Calculated properties

crystal; system; functional; length of the tin–oxygen bond to the ligand [Å]; d_min(Sn–OH) [Å]; largest Sn–O(hydroxido) bond distance [Å]; shortest Sn–OH2 bond length [Å]; largest Sn–Ow bond distance [Å]
aqueous [Sn(HO2)(OH)3(H2O)2]; "octahedral, singlet, ligand bound by 1 O, protonated at O; ligand, in any protonation state: peroxide"; B3LYP-D4/C-PCM with no outer waters; 2.089; 2.016; 2.023; 2.286; 2.306